{"compound": "Ca2AlGeAs", "space_group": "P21/m", "method": "r2SCAN meta-GGA", "electron mass (along b) [m_e]": 0.15, "electron mass (at 10° from the normal to the ab plane) [m_e]": 0.47, "electron mass (at 10° from a) [m_e]": 1.3}
{"compound": "Li₈NbO₆", "space_group": "#2", "method": "r2SCAN meta-GGA", "electron mass (along a) [m_e]": 2.6, "electron mass (at 10° from the normal to the ab plane) [m_e]": 37}
{"compound": "LiCuO₂", "space_group": "#12", "method": "r2SCAN meta-GGA", "electron mass (along b) [m_e]": 0.61, "electron mass (normal to the ab plane) [m_e]": 0.69, "electron mass (along a) [m_e]": 7.3}
{"compound": "BaCuPuTe₃", "space_group": "#63", "method": "r2SCAN+rVV10", "electron mass (along c) [m_e]": 2.3, "electron mass (along a) [m_e]": 9.3}
{"compound": "CsScGeS₄", "space_group": "#11", "method": "r2SCAN+rVV10", "electron mass (along b) [m_e]": 0.54, "electron mass (at 3° from a) [m_e]": 1.4, "electron mass (at 3° from the normal to the ab plane) [m_e]": 20}
{"compound": "Mg₃Ga₂S₆", "space_group": "#146", "method": "r2SCAN meta-GGA", "electron mass (in the ab plane) [m_e]": 0.39, "electron mass (along c) [m_e]": 0.42}
{"compound": "Sr₄GeSe₅", "space_group": "#79", "method": "r2SCAN+rVV10", "electron mass (in the ab plane) [m_e]": 0.44, "electron mass (along c) [m_e]": 0.46}
{"compound": "TlMnCl₃", "space_group": "#62", "method": "r2SCAN+U+rVV10", "electron mass (along b) [m_e]": 0.29, "electron mass (along a) [m_e]": 0.63, "electron mass (along c) [m_e]": 21}
{"compound": "LiCoAsO4", "space_group": "P21/m", "method": "r2SCAN+U", "electron mass (at 12° from [101]) [m_e]": 0.40, "electron mass (across that direction) [m_e]": 0.50}
{"compound": "Cu₃F₈", "space_group": "#14", "method": "r2SCAN meta-GGA", "electron mass (at 19° from the normal to the ab plane) [m_e]": 3.6, "electron mass (along b) [m_e]": 5.6, "electron mass (at 19° from a) [m_e]": 19}
{"compound": "SrErInBr₆", "space_group": "#163", "method": "r2SCAN+rVV10", "electron mass (in the ab plane) [m_e]": 1.5, "electron mass (along c) [m_e]": 0.91}
{"compound": "C₁₂H₁₄O₅S", "space_group": "#2", "method": "r2SCAN+rVV10", "electron mass (at 5° from b) [m_e]": 4.2, "electron mass (at 20° from a) [m_e]": 15}